Simulation summary

Within r2SCAN+DMFT at 600 K with a fixed double counting, paramagnetic, orthorhombic Mn₂Co₃Al (Cmmm) is found to have a DMFT bandgap Eg in the PM phase of 0.0 eV, a largest instantaneous local magnetic moment along one axis from DMFT of 3.38 μB and a largest PM-state long-lived site magnetic moment along one axis calculated with DMFT of 3.13 μB.

Mg4PtCu (I422) was studied in r2SCAN, where its D_calc equals 5.42 g cm⁻³, its E_hull (compound itself excluded from the hull) equals 23 meV atom⁻¹, its cohesive energy of the solid equals 3.16 eV per atom and its Fermi-level density of states equals 0.36 per eV per atom.

Within r2SCAN+rVV10, KSn3As3 (Pnma) is found to have a magnetic moment per atom of 0.00 μB per atom.

cubic ordered ZnTe₀.₂₅Se₀.₇₅ (P-43m) was studied in HSEsol, where its theoretical minimum vertical gap between the valence and conduction bands equals 2.01 eV, its theoretical Eg (with SOC) equals 1.81 eV, its D_calc equals 5.49 g cm⁻³ and its E_hull (compound itself excluded from the hull) equals 19 meV atom⁻¹.

Within spin-polarised G0W0 from r2SCAN, tetragonal FeCrTeO₆ (P4₂nm) is found to have an E(lowest empty d) − E_CBM (G0W0, r2SCAN starting point) of 0.00 eV.

Within r2SCAN+DMFT at 600 K, paramagnetic, Ba3Ru2O7 (I4/mmm) is found to have a largest instantaneous local magnetic moment along one axis from DMFT of 1.81 μB, a largest PM-state long-lived site magnetic moment along one axis calculated with DMFT of 1.16 μB and a DMFT bandgap Eg in the PM phase of 0.0 eV.

Within r2SCAN, orthorhombic lithium magnesium germanate (Li₂MgGeO₄) (Pmn2₁) is found to have a D_calc of 3.38 g cm⁻³, an E_hull (compound itself excluded from the hull) of -14 meV atom⁻¹ and a cohesive energy of the solid of 4.87 eV per atom.

A (10-13)-oriented surface of trigonal Fe₄CoAl (P3m1) was studied in r2SCAN, where its surface energy γ equals 2.56 J m⁻².

Within r2SCAN, tetragonal MnFe₂Co₃ (P4/mmm) is found to have a theoretical E_gap of 0.00 eV.

Within r2SCAN+rVV10, Ag2CuTaTe4 (P-42m) is found to have a D_calc of 6.78 g cm⁻³, an E_hull (compound itself excluded from the hull) of -4 meV atom⁻¹ and a cohesive energy of the solid of 3.85 eV per atom.

Within r2SCAN, hexagonal LuFe₂ (P6₃/mmc) is found to have a volume per atom of 15.8 A^3/atom.

Within r2SCAN+rVV10, hexagonal CoNb₄S₈ (P6₃/mmc) is found to have a D_calc of 5.01 g cm⁻³, an E_hull (compound itself excluded from the hull) of -7 meV atom⁻¹, a cohesive energy of the solid of 5.60 eV per atom and a Fermi-level density of states of 0.33 per eV per atom.

orthorhombic MnFe₂B₄ (Immm) was studied in r2SCAN, where its magnetic moment per atom equals 0.00 μB per atom.

Within r2SCAN, a (111)-oriented surface of cubic CsCrN₂ (Fd-3m) is found to have a surface energy γ of 0.55 J m⁻².

orthorhombic Y₂Co₃P₄ (Cmce) (j: 0.4, double counting: fixed, bands: r2scan, kelvin: 600) was studied in r2SCAN+DMFT at 600 K with J = 0.4 eV and a fixed double counting, where its DMFT magnetic-ion character of the band-edge states (lesser of the two edge values, 0 if there is no gap or a broad band defines it) equals 0.00 %.

A (001)-oriented surface of orthorhombic Au₂ZrAl (Pmmn) was studied in r2SCAN, where its surface energy γ equals 1.20 J m⁻².

Within r2SCAN, tetragonal Cu₂CoGeSe₄ (I-4) is found to have a volume per atom of 21.3 A^3/atom.

Within r2SCAN, the (321) surface of Ti4Ni4Ge7 (I4/mmm) (no spin) is found to have a surface energy γ of 1.58 J m⁻².

Within HSE06, Li3SrCuN2 (I41md) is found to have a theoretical E_gap of 1.34 eV.

Within r2SCAN+rVV10, orthorhombic Cu₂CdSiTe₂S₂ (Fmm2) is found to have a magnetic moment per atom of 0.00 μB per atom.

tetragonal ordered InSb₀.₅P₀.₅ (I-42d) was studied in HSE06, where its theoretical E_gap equals 0.70 eV.

tetragonal TaAg₃ (I4/mmm) (nonmagnetic calculation) was studied in r2SCAN, where its D_calc equals 12.27 g cm⁻³, its cohesive energy of the solid equals 3.65 eV per atom and its Fermi-level density of states equals 0.455 per eV per atom.

orthorhombic GaAsS₃ (Cmc2₁) was studied in rev-vdW-DF2, where its formation energy equals -0.39 eV per atom.

Within r2SCAN, CaNiGe2 (Cmcm) is found to have a rigidity modulus of 42 GPa and an E-modulus of 109 GPa.